Relaxed structures from a DFT study of SiH2Cl adsorbed on Si-terminated IrSi(011) (axes b < a < c) precovered with 19.1 Ir per nm²

They can include metastable forms and reference structures, such as a clean host or a free molecule. Learned potentials proposed many of the starting structures, and made any amorphous part.

A slab (ClH2Ir78Si49), relaxed in rev-vdW-DF2 with the first 48 atoms held:
130
Lattice="13.176 0 0 -5.5698 11.9409 0 0 0 27.5" pbc="T T F"
Si 6.923 2.416 6
Si -0.296 2.818 6
Si 2.237 5.401 6
Si 8.194 5.803 6
Si -2.449 8.386 6
Si 3.507 8.788 6
Si 6.04 11.371 6
Si -1.179 11.774 6
Ir 0.398 0.6 6.788
Ir 4.62 2.107 6.788
Ir 8.888 3.585 6.788
Ir -0.066 5.092 6.788
Ir 4.201 6.571 6.788
Ir 8.423 8.078 6.788
Ir -0.485 9.556 6.788
Ir 3.737 11.063 6.788
Ir 6.696 0.194 7.05
Ir 10.963 1.672 7.05
Ir 2.009 3.179 7.05
Ir 6.277 4.657 7.05
Ir -2.677 6.164 7.05
Ir 1.59 7.643 7.05
Ir 5.812 9.15 7.05
Ir -3.096 10.628 7.05
Si 2.703 0.961 7.837
Si 8.66 1.364 7.837
Si 11.193 3.947 7.837
Si 3.973 4.349 7.837
Si 6.506 6.932 7.837
Si -0.713 7.334 7.837
Si 1.82 9.917 7.837
Si 7.777 10.319 7.837
Si 12.434 0.724 8.916
Si 5.215 1.126 8.916
Si 7.747 3.709 8.916
Si 0.528 4.111 8.916
Si 3.061 6.694 8.916
Si 9.018 7.096 8.916
Si -1.625 9.68 8.916
Si 4.331 10.082 8.916
Ir 10.131 0.415 9.704
Ir 1.222 1.894 9.704
Ir 5.444 3.401 9.704
Ir 9.712 4.879 9.704
Ir 0.758 6.386 9.704
Ir 5.025 7.864 9.704
Ir -3.929 9.371 9.704
Ir 0.339 10.849 9.704
Ir 7.533 1.537 9.932
Ir -1.834 7.51 9.926
Ir -2.269 11.921 9.944
Ir -1.361 3.016 10.032
Ir 2.857 4.49 9.978
Ir 7.087 5.935 9.954
Ir 2.44 8.979 10.049
Ir 6.67 10.472 9.997
Si -1.217 5.344 10.727
Si 2.568 11.315 10.745
Si 3.526 2.255 10.825
Si 9.498 2.666 10.784
Si 4.828 5.617 10.842
Si 7.339 8.212 10.793
Si 0.15 8.624 10.812
Si -4.524 11.609 10.79
Si 8.569 5.053 11.748
Si -0.774 11.033 11.745
Si 0.13 2.027 11.815
Si 1.381 5.456 11.838
Si 3.902 7.982 11.832
Si -3.302 8.539 11.844
Si 5.156 11.366 11.813
Si 6.063 2.58 11.862
Ir 6.794 0.381 12.637
Ir 10.907 1.69 12.562
Ir -2.577 6.332 12.576
Ir 5.888 9.184 12.592
Ir 2.099 3.278 12.659
Ir -0.593 4.203 12.683
Ir 1.535 7.707 12.705
Ir 3.23 10.186 12.685
Ir -3.075 10.857 12.688
Ir 8.252 2.816 12.817
Ir 6.304 4.875 12.787
Ir -1.146 8.772 12.785
Ir 7.406 11.756 12.833
Ir 4.246 1.406 12.945
Ir 3.617 5.814 12.936
Ir 8.062 7.396 12.914
Si 8.919 0.619 13.704
Si -0.475 6.607 13.711
Si 4.388 3.632 13.762
Si 8.222 9.612 13.761
Si 2.056 1.018 13.89
Si 5.849 7.013 13.86
Si 10.624 3.664 13.958
Ir 8.786 5.067 14.138
Si 1.388 9.774 14.146
Ir -0.594 10.951 14.114
Ir 0.001 2.127 14.36
Ir 3.784 8.088 14.422
Ir 11.058 0.513 14.995
Ir 1.707 6.441 15.1
Ir 6.731 2.114 15.237
Ir -0.222 4.672 15.22
Ir -2.688 8.097 15.25
Ir 5.985 9.867 15.175
Ir 2.207 3.865 15.308
Ir 3.564 10.659 15.318
Ir -2.966 10.867 15.412
Ir 6.439 4.983 15.525
Ir -5.378 11.667 15.647
Ir 4.005 5.729 15.834
Ir 4.49 0.766 15.902
Ir 4.62 3.277 16.041
Ir 10.622 5.409 16.027
Ir -0.516 7.17 16.048
Ir 8.901 1.253 16.078
Ir 11.043 2.863 16.059
Ir 8.407 6.644 16.072
Ir 5.986 7.538 16.104
Ir 8.315 9.17 16.055
Ir 1.185 11.556 16.118
Ir 2.085 1.503 16.154
Ir 1.689 8.761 16.241
Ir 8.571 3.807 16.392
Ir -0.896 9.741 16.39
H 3.222 9.396 16.699
Si 1.142 10.224 18.016
Cl -0.732 9.758 19.002
H 2.024 10.439 19.2

A slab (ClH2Ir78Si49), relaxed in rev-vdW-DF2 with the first 48 atoms held:
130
Lattice="13.176 0 0 -5.5698 11.9409 0 0 0 27.5" pbc="T T F"
Si 6.923 2.416 6
Si -0.296 2.818 6
Si 2.237 5.401 6
Si 8.194 5.803 6
Si -2.449 8.386 6
Si 3.507 8.788 6
Si 6.04 11.371 6
Si -1.179 11.774 6
Ir 0.398 0.6 6.788
Ir 4.62 2.107 6.788
Ir 8.888 3.585 6.788
Ir -0.066 5.092 6.788
Ir 4.201 6.571 6.788
Ir 8.423 8.078 6.788
Ir -0.485 9.556 6.788
Ir 3.737 11.063 6.788
Ir 6.696 0.194 7.05
Ir 10.963 1.672 7.05
Ir 2.009 3.179 7.05
Ir 6.277 4.657 7.05
Ir -2.677 6.164 7.05
Ir 1.59 7.643 7.05
Ir 5.812 9.15 7.05
Ir -3.096 10.628 7.05
Si 2.703 0.961 7.837
Si 8.66 1.364 7.837
Si 11.193 3.947 7.837
Si 3.973 4.349 7.837
Si 6.506 6.932 7.837
Si -0.713 7.334 7.837
Si 1.82 9.917 7.837
Si 7.777 10.319 7.837
Si 12.434 0.724 8.916
Si 5.215 1.126 8.916
Si 7.747 3.709 8.916
Si 0.528 4.111 8.916
Si 3.061 6.694 8.916
Si 9.018 7.096 8.916
Si -1.625 9.68 8.916
Si 4.331 10.082 8.916
Ir 10.131 0.415 9.704
Ir 1.222 1.894 9.704
Ir 5.444 3.401 9.704
Ir 9.712 4.879 9.704
Ir 0.758 6.386 9.704
Ir 5.025 7.864 9.704
Ir -3.929 9.371 9.704
Ir 0.339 10.849 9.704
Ir 7.534 1.537 9.91
Ir 7.097 5.935 9.948
Ir -1.841 7.503 9.907
Ir -1.366 3.006 10.048
Ir 2.865 4.502 10.006
Ir 2.43 8.979 10.035
Ir 6.67 10.471 9.97
Ir -2.283 11.908 9.952
Si -1.229 5.34 10.738
Si 2.574 11.315 10.725
Si 3.529 2.251 10.81
Si 9.499 2.655 10.806
Si 4.856 5.62 10.821
Si 7.346 8.22 10.775
Si 0.113 8.634 10.796
Si -4.53 11.587 10.834
Si 8.592 5.052 11.75
Si -0.798 11.038 11.745
Si 0.121 2.007 11.835
Si 1.343 5.397 11.827
Si 3.891 7.977 11.812
Si 5.153 11.371 11.817
Si 6.079 2.605 11.86
Si -3.289 8.573 11.854
Ir 5.867 9.183 12.537
Ir 6.799 0.398 12.566
Ir 10.913 1.663 12.63
Ir 2.079 3.248 12.644
Ir -2.567 6.366 12.569
Ir 1.523 7.652 12.597
Ir -0.617 4.184 12.699
Ir 3.191 10.162 12.677
Ir 8.266 2.833 12.836
Ir 6.326 4.896 12.771
Ir -1.115 8.805 12.833
Ir -3.058 10.864 12.791
Ir 4.251 1.444 12.927
Ir 3.617 5.8 12.873
Ir 8.05 7.406 12.893
Ir 7.412 11.754 12.897
Si 8.88 0.627 13.718
Si -0.491 6.605 13.72
Si 4.416 3.65 13.773
Si 8.233 9.589 13.759
Si 2.069 1.045 13.927
Si 5.849 7.025 13.865
Si 10.614 3.643 14.03
Si 1.249 9.658 13.978
Ir 8.803 5.093 14.136
Ir -0.589 11.064 14.128
Ir 0.011 2.14 14.418
Ir 3.796 8.127 14.403
Ir 1.694 6.532 15.043
Ir 11.077 0.547 15.073
Ir 6.055 9.953 15.105
Ir 2.193 3.956 15.237
Ir -0.24 4.721 15.237
Ir 3.587 10.674 15.23
Ir 6.728 2.201 15.29
Ir -2.667 8.179 15.294
Ir 6.447 4.991 15.509
Ir -2.97 10.954 15.526
Ir 4.01 5.744 15.697
Ir -5.39 11.791 15.939
Ir 4.593 0.731 16.031
Ir 10.609 5.501 16.041
Ir 8.384 6.717 16.028
Ir 1.248 11.454 16.024
Ir 8.883 1.265 16.069
Ir 11.084 2.927 16.146
Ir 4.561 3.268 16.06
Ir -0.496 7.254 16.069
Ir 5.97 7.594 16.091
Ir 1.664 8.895 16.088
Ir 8.331 9.238 16.072
Ir 2.197 1.618 16.166
Ir 8.586 3.829 16.385
Ir -0.802 9.815 16.379
Si 13.019 0.322 18.165
Cl -0.847 2.354 18.467
H 6.33 11.488 18.78
H 1.034 0.276 19.066

A slab (ClH2Ir78Si49), relaxed in rev-vdW-DF2 with the first 48 atoms held:
130
Lattice="13.176 0 0 -5.5698 11.9409 0 0 0 27.5" pbc="T T F"
Si 6.923 2.416 6
Si -0.296 2.818 6
Si 2.237 5.401 6
Si 8.194 5.803 6
Si -2.449 8.386 6
Si 3.507 8.788 6
Si 6.04 11.371 6
Si -1.179 11.774 6
Ir 0.398 0.6 6.788
Ir 4.62 2.107 6.788
Ir 8.888 3.585 6.788
Ir -0.066 5.092 6.788
Ir 4.201 6.571 6.788
Ir 8.423 8.078 6.788
Ir -0.485 9.556 6.788
Ir 3.737 11.063 6.788
Ir 6.696 0.194 7.05
Ir 10.963 1.672 7.05
Ir 2.009 3.179 7.05
Ir 6.277 4.657 7.05
Ir -2.677 6.164 7.05
Ir 1.59 7.643 7.05
Ir 5.812 9.15 7.05
Ir -3.096 10.628 7.05
Si 2.703 0.961 7.837
Si 8.66 1.364 7.837
Si 11.193 3.947 7.837
Si 3.973 4.349 7.837
Si 6.506 6.932 7.837
Si -0.713 7.334 7.837
Si 1.82 9.917 7.837
Si 7.777 10.319 7.837
Si 12.434 0.724 8.916
Si 5.215 1.126 8.916
Si 7.747 3.709 8.916
Si 0.528 4.111 8.916
Si 3.061 6.694 8.916
Si 9.018 7.096 8.916
Si -1.625 9.68 8.916
Si 4.331 10.082 8.916
Ir 10.131 0.415 9.704
Ir 1.222 1.894 9.704
Ir 5.444 3.401 9.704
Ir 9.712 4.879 9.704
Ir 0.758 6.386 9.704
Ir 5.025 7.864 9.704
Ir -3.929 9.371 9.704
Ir 0.339 10.849 9.704
Ir 7.529 1.531 9.925
Ir 7.096 5.942 9.949
Ir -1.841 7.505 9.912
Ir -2.269 11.917 9.939
Ir -1.366 3.009 10.028
Ir 2.866 4.497 10.003
Ir 2.442 8.985 10.026
Ir 6.67 10.476 10.021
Si -1.226 5.34 10.721
Si 2.562 11.316 10.746
Si 3.53 2.25 10.816
Si 9.49 2.664 10.793
Si 4.857 5.623 10.821
Si 7.326 8.219 10.818
Si 0.126 8.638 10.774
Si -4.508 11.599 10.798
Si 0.12 2.019 11.812
Si 8.579 5.058 11.754
Si 1.365 5.389 11.818
Si 3.927 7.994 11.818
Si -0.781 11.046 11.754
Si 5.138 11.362 11.822
Si 6.08 2.584 11.866
Si -3.31 8.546 11.855
Ir 10.9 1.681 12.573
Ir -2.574 6.343 12.566
Ir 1.535 7.647 12.558
Ir 6.799 0.383 12.652
Ir 2.099 3.255 12.659
Ir -0.602 4.186 12.674
Ir 5.889 9.22 12.668
Ir 3.195 10.162 12.69
Ir -3.077 10.846 12.714
Ir 8.259 2.817 12.835
Ir 6.324 4.881 12.772
Ir -1.118 8.771 12.796
Ir 7.399 11.757 12.826
Ir 4.252 1.417 12.921
Ir 3.632 5.808 12.88
Ir 8.055 7.389 12.928
Si 8.906 0.633 13.744
Si -0.47 6.581 13.686
Si 4.402 3.639 13.765
Si 8.198 9.615 13.763
Si 2.059 1.008 13.876
Si 5.862 7.002 13.899
Si 1.217 9.623 13.946
Si 10.631 3.647 13.975
Ir 8.812 5.062 14.148
Ir -0.61 10.997 14.134
Ir 0.012 2.117 14.373
Ir 3.803 8.115 14.404
Ir 11.086 0.526 15.012
Ir 1.723 6.477 14.998
Ir -0.239 4.676 15.214
Ir 6.764 2.127 15.318
Ir 2.17 3.876 15.293
Ir -2.654 8.116 15.256
Ir 5.94 9.876 15.293
Ir 3.51 10.667 15.252
Ir 6.457 4.909 15.51
Ir -2.911 10.872 15.488
Ir -5.352 11.632 15.605
Ir 4.019 5.672 15.664
Ir 4.616 0.677 16.036
Ir 4.571 3.201 16.036
Ir -0.475 7.204 16.013
Ir 1.679 8.852 16.034
Ir 8.34 9.168 16.035
Ir 8.944 1.246 16.121
Ir 2.195 1.497 16.123
Ir 11.069 2.881 16.078
Ir -2.539 5.441 16.061
Ir 8.406 6.641 16.062
Ir 5.978 7.49 16.143
Ir 1.282 11.447 16.32
Ir 8.602 3.804 16.414
Ir -0.825 9.762 16.485
Si 1.325 11.015 18.565
Cl -0.423 9.703 18.929
H 2.424 10.193 19.152
H 6.573 0.216 19.47

A slab (ClH2Ir78Si49), relaxed in rev-vdW-DF2 with the first 48 atoms held:
130
Lattice="13.176 0 0 -5.5698 11.9409 0 0 0 27.5" pbc="T T F"
Si 6.923 2.416 6
Si -0.296 2.818 6
Si 2.237 5.401 6
Si 8.194 5.803 6
Si -2.449 8.386 6
Si 3.507 8.788 6
Si 6.04 11.371 6
Si -1.179 11.774 6
Ir 0.398 0.6 6.788
Ir 4.62 2.107 6.788
Ir 8.888 3.585 6.788
Ir -0.066 5.092 6.788
Ir 4.201 6.571 6.788
Ir 8.423 8.078 6.788
Ir -0.485 9.556 6.788
Ir 3.737 11.063 6.788
Ir 6.696 0.194 7.05
Ir 10.963 1.672 7.05
Ir 2.009 3.179 7.05
Ir 6.277 4.657 7.05
Ir -2.677 6.164 7.05
Ir 1.59 7.643 7.05
Ir 5.812 9.15 7.05
Ir -3.096 10.628 7.05
Si 2.703 0.961 7.837
Si 8.66 1.364 7.837
Si 11.193 3.947 7.837
Si 3.973 4.349 7.837
Si 6.506 6.932 7.837
Si -0.713 7.334 7.837
Si 1.82 9.917 7.837
Si 7.777 10.319 7.837
Si 12.434 0.724 8.916
Si 5.215 1.126 8.916
Si 7.747 3.709 8.916
Si 0.528 4.111 8.916
Si 3.061 6.694 8.916
Si 9.018 7.096 8.916
Si -1.625 9.68 8.916
Si 4.331 10.082 8.916
Ir 10.131 0.415 9.704
Ir 1.222 1.894 9.704
Ir 5.444 3.401 9.704
Ir 9.712 4.879 9.704
Ir 0.758 6.386 9.704
Ir 5.025 7.864 9.704
Ir -3.929 9.371 9.704
Ir 0.339 10.849 9.704
Ir 7.537 1.528 9.916
Ir 7.102 5.954 9.938
Ir -1.851 7.497 9.911
Ir -1.369 3.003 10.025
Ir 2.864 4.514 9.978
Ir 2.431 8.96 10.023
Ir -2.262 11.914 9.982
Ir 6.662 10.463 10.053
Si 3.53 2.273 10.721
Si -1.24 5.341 10.726
Si 2.596 11.277 10.695
Si 9.496 2.671 10.759
Si 4.854 5.638 10.775
Si 0.099 8.62 10.805
Si -4.486 11.565 10.803
Si 7.32 8.213 10.862
Si 8.58 5.087 11.737
Si 0.072 1.977 11.803
Si 6.064 2.532 11.814
Si 1.333 5.373 11.795
Si 3.935 7.967 11.819
Si -0.812 10.959 11.8
Si 5.114 11.299 11.824
Si -3.314 8.556 11.881
Ir 6.738 0.295 12.477
Ir 10.872 1.63 12.544
Ir 2.073 3.185 12.523
Ir 6.301 4.825 12.649
Ir -2.579 6.385 12.612
Ir 1.526 7.613 12.57
Ir -0.608 4.175 12.668
Ir 3.138 10.122 12.699
Ir 4.221 1.377 12.806
Ir 8.249 2.764 12.751
Ir 3.587 5.753 12.805
Ir 5.855 9.197 12.761
Ir -3.061 10.804 12.834
Ir 7.382 11.707 12.778
Ir -1.072 8.803 12.917
Ir 8.022 7.356 12.989
Si 8.851 0.546 13.638
Si 1.988 1.033 13.739
Si 4.374 3.579 13.707
Si -0.426 6.51 13.666
Si 8.16 9.593 13.79
Si 1.111 9.624 13.934
Si 10.653 3.595 13.967
Si 5.841 6.852 13.966
Ir 8.804 4.957 14.096
Ir -0.624 11.157 14.316
Ir -0.125 2.045 14.384
Ir 3.761 8.032 14.375
Ir 10.943 0.469 15.006
Ir 6.173 1.513 15.043
Ir 1.725 6.356 14.998
Ir 2.064 3.786 15.117
Ir -2.739 8.003 15.192
Ir 6.418 4.142 15.327
Ir -0.319 4.594 15.268
Ir 3.433 10.593 15.253
Ir 5.81 9.776 15.431
Ir 4.149 5.482 15.492
Ir 7.692 11.499 15.51
Ir -2.994 10.761 15.591
Ir 8.608 1.334 15.864
Ir 8.145 6.519 15.917
Ir 2 1.383 15.987
Ir 4.252 2.901 15.984
Ir -0.521 7.095 15.99
Ir 1.597 8.759 15.996
Ir 8.278 9.077 16.049
Ir 10.889 2.809 16.076
Ir 10.537 5.47 16.054
Ir 5.83 7.369 16.204
Ir 1.243 11.31 16.293
Ir 8.583 3.898 16.477
Ir -0.851 9.568 16.521
Ir 4.385 0.358 16.583
Si -1.329 10.002 18.712
Cl 3.937 0.252 18.986
H -2.633 9.519 19.257
H -0.236 9.773 19.7

A slab (ClH2Ir78Si49), relaxed in rev-vdW-DF2 with the first 48 atoms held:
130
Lattice="13.176 0 0 -5.5698 11.9409 0 0 0 27.5" pbc="T T F"
Si 6.923 2.416 6
Si -0.296 2.818 6
Si 2.237 5.401 6
Si 8.194 5.803 6
Si -2.449 8.386 6
Si 3.507 8.788 6
Si 6.04 11.371 6
Si -1.179 11.774 6
Ir 0.398 0.6 6.788
Ir 4.62 2.107 6.788
Ir 8.888 3.585 6.788
Ir -0.066 5.092 6.788
Ir 4.201 6.571 6.788
Ir 8.423 8.078 6.788
Ir -0.485 9.556 6.788
Ir 3.737 11.063 6.788
Ir 6.696 0.194 7.05
Ir 10.963 1.672 7.05
Ir 2.009 3.179 7.05
Ir 6.277 4.657 7.05
Ir -2.677 6.164 7.05
Ir 1.59 7.643 7.05
Ir 5.812 9.15 7.05
Ir -3.096 10.628 7.05
Si 2.703 0.961 7.837
Si 8.66 1.364 7.837
Si 11.193 3.947 7.837
Si 3.973 4.349 7.837
Si 6.506 6.932 7.837
Si -0.713 7.334 7.837
Si 1.82 9.917 7.837
Si 7.777 10.319 7.837
Si 12.434 0.724 8.916
Si 5.215 1.126 8.916
Si 7.747 3.709 8.916
Si 0.528 4.111 8.916
Si 3.061 6.694 8.916
Si 9.018 7.096 8.916
Si -1.625 9.68 8.916
Si 4.331 10.082 8.916
Ir 10.131 0.415 9.704
Ir 1.222 1.894 9.704
Ir 5.444 3.401 9.704
Ir 9.712 4.879 9.704
Ir 0.758 6.386 9.704
Ir 5.025 7.864 9.704
Ir -3.929 9.371 9.704
Ir 0.339 10.849 9.704
Ir 7.532 1.518 9.908
Ir 7.105 5.951 9.942
Ir -1.846 7.498 9.912
Ir -1.366 3.004 10.01
Ir 2.863 4.512 10.005
Ir 2.42 8.949 10.002
Ir 6.664 10.469 10.034
Ir -2.26 11.929 9.975
Si -1.231 5.337 10.714
Si 2.594 11.262 10.709
Si 3.521 2.276 10.764
Si 9.486 2.662 10.755
Si 4.857 5.635 10.781
Si 7.338 8.213 10.818
Si 0.108 8.623 10.82
Si -4.503 11.588 10.787
Si 8.572 5.026 11.743
Si 0.09 1.983 11.8
Si 6.063 2.518 11.822
Si 1.335 5.397 11.814
Si 3.894 7.972 11.81
Si -0.806 10.967 11.789
Si 5.11 11.303 11.817
Si -3.296 8.525 11.867
Ir 6.746 0.301 12.492
Ir 10.881 1.641 12.495
Ir 2.078 3.207 12.611
Ir -2.579 6.344 12.59
Ir 1.519 7.652 12.637
Ir -0.604 4.176 12.659
Ir 6.299 4.801 12.659
Ir 5.861 9.154 12.674
Ir 3.17 10.156 12.723
Ir -3.099 10.81 12.727
Ir 8.254 2.727 12.786
Ir 3.593 5.764 12.815
Ir 7.358 11.704 12.779
Ir 4.223 1.349 12.851
Ir 8.033 7.341 12.931
Ir -1.11 8.802 12.885
Si 8.865 0.479 13.668
Si -0.461 6.541 13.678
Si 2.025 0.991 13.833
Si 4.365 3.581 13.759
Si 5.813 6.883 13.846
Si 8.165 9.569 13.754
Si 10.615 3.584 13.906
Ir 8.787 4.966 14.111
Si 1.285 9.649 14.093
Ir -0.093 2.043 14.342
Ir -0.56 11.056 14.27
Ir 3.728 8.024 14.372
Ir 10.947 0.503 14.961
Ir 6.191 1.604 14.988
Ir 1.684 6.366 15.029
Ir 2.04 3.785 15.23
Ir -0.34 4.601 15.23
Ir -2.784 7.994 15.22
Ir 5.845 9.694 15.28
Ir 6.393 4.28 15.365
Ir 4.058 5.462 15.529
Ir 3.487 10.536 15.519
Ir -3.064 10.751 15.473
Ir 7.654 11.509 15.507
Ir 8.614 1.462 15.886
Ir 8.207 6.529 15.945
Ir 10.926 2.846 16.03
Ir 4.289 2.923 16.046
Ir -0.571 7.082 16.015
Ir 8.238 9.087 16.043
Ir 1.944 1.395 16.094
Ir 10.546 5.447 16.085
Ir 5.842 7.285 16.095
Ir 1.498 8.697 16.173
Ir 4.281 0.388 16.329
Ir -0.952 9.583 16.384
Ir 1.031 11.311 16.396
Ir 8.576 3.923 16.506
H 3.084 9.355 16.746
Si 3.718 11.837 17.433
H 4.783 11.867 18.474
Cl 1.948 11.422 18.679
